DFT results

Compound  Symmetry  System  Functional  Calculated lowest direct bandgap [eV]
BSiPN₄  R3  under biaxial strain of +3% in the (10-10) plane  r²SCAN+D4  4.959